wurtzite aluminum nitride, defect pair of a Sc-on-Al substitution and a B-on-Al substitution, charge -1, spin 1/2, about C1 symmetry, nucleus: N with 4 Al at 1.88 to 1.93 Å, 3.54 Å from the atom with the most spin
functional: DFT-HSE06
principal ¹⁴N hyperfine value (smallest in size): 32.1 MHz
principal ¹⁴N hyperfine value (middle in size): 32.3 MHz
principal ¹⁴N hyperfine value (largest in size): 36.8 MHz
core-polarization part of the isotropic ¹⁴N hyperfine coupling: -0.77 MHz

cubic boron nitride, defect pair of an interstitial H atom and a C-on-N substitution, charge -1, spin 1/2, about Cs symmetry, nucleus: N with 4 B at 1.54 to 1.58 Å, 3.65 Å from the atom with the most spin
functional: DFT-HSE06
remark: this charge is never the stable one
principal ¹⁴N hyperfine value (smallest in size): 17.5 MHz
principal ¹⁴N hyperfine value (middle in size): 17.5 MHz
principal ¹⁴N hyperfine value (largest in size): 19.4 MHz
core-polarization part of the isotropic ¹⁴N hyperfine coupling: -0.22 MHz